DFT results

Zr₂NiP (Amm2) by PBEsol => room-temperature resistivity 55 μΩ·cm
SrAu2Sn (R-3m) by r2SCAN => room-temperature resistivity 25 μΩ·cm